Simulation summary

When Hg2SSe (R-3m) is calculated with PET-OMat-S (machine-learned potential) (remark: without LO-TO splitting), the highest phonon wavenumber at q = 0 (without LO–TO splitting) is 161 1/cm.
When Mg3SSeTe (P3m1, no. 156) is calculated with PET-OMat-S (machine-learned potential) (remark: without LO-TO splitting), the highest phonon wavenumber at q = 0 (without LO–TO splitting) is 342 1/cm.
When IrRhPd2 (C2/m) is calculated with MACE-MPA-0 (machine-learned potential) (remark: without LO-TO splitting), the highest phonon wavenumber at q = 0 (without LO–TO splitting) is 211 1/cm.
When Cu2AuAsSe4 (P-42m, no. 111) is calculated with PET-MAD-S 1.6 (machine-learned potential) (remark: without LO-TO splitting), the highest phonon wavenumber at q = 0 (without LO–TO splitting) is 207 1/cm.
When HfZrPbBaO6 (I-4, no. 82) is calculated with MACE-MPA-0+D3(BJ) (machine-learned potential) (remark: without LO-TO splitting), the highest phonon wavenumber at q = 0 (without LO–TO splitting) is 768 1/cm.
When HfMg4SiO8 (C2/m, no. 12) is calculated with PBE (remark: without LO-TO splitting), the highest phonon wavenumber at q = 0 (without LO–TO splitting) is 717 1/cm.
When WTi (Pm-3m, no. 221) (+2.4% [111] uniaxial strain) is calculated with r2SCAN (remark: without LO-TO splitting), the highest phonon wavenumber at q = 0 (without LO–TO splitting) is 249 1/cm.
When Au3Ag (Pm-3m, no. 221) (keeping the CuAu3 lattice) is calculated with PBEsol (remark: without LO-TO splitting), the highest phonon wavenumber at q = 0 (without LO–TO splitting) is 194 1/cm.
When Cs2AuSbBr6 (P4/mmm) is calculated with PET-MAD-S 1.6 (machine-learned potential) (remark: without LO-TO splitting), the highest phonon wavenumber at q = 0 (without LO–TO splitting) is 149 1/cm.
We ran PBE on Ru2CrLi (Fm-3m, no. 225) ((001) biaxial strain, ε = +0.5%) (remark: without LO-TO splitting) and found that its highest phonon wavenumber at q = 0 (without LO–TO splitting) is 499 1/cm.
When Ni5Pd (P-6m2, no. 187) is calculated with SevenNet-l3i5 (machine-learned potential) (remark: without LO-TO splitting), the highest phonon wavenumber at q = 0 (without LO–TO splitting) is 306 1/cm.
We ran PBE on PtZr3S8 (R-3m, no. 166) (remark: without LO-TO splitting) and found that its highest phonon wavenumber at q = 0 (without LO–TO splitting) is 321 1/cm.
We ran PET-MAD-S 1.6 (machine-learned potential) on NbTaC2 (R-3m, no. 166) (remark: without LO-TO splitting) and found that its highest phonon wavenumber at q = 0 (without LO–TO splitting) is 609 1/cm.
When TaZrSi4 (P2, no. 3) is calculated with MACE-MPA-0 (machine-learned potential) (remark: without LO-TO splitting), the highest phonon wavenumber at q = 0 (without LO–TO splitting) is 366 1/cm.
When NiAs-type zirconium monotelluride is calculated with LDA (remark: without LO-TO splitting), the highest phonon wavenumber at q = 0 (without LO–TO splitting) is 207 1/cm.
When NiInBr3 (Pnma, no. 62) is calculated with PET-OMat-S (machine-learned potential) (remark: without LO-TO splitting), the highest phonon wavenumber at q = 0 (without LO–TO splitting) is 189 1/cm.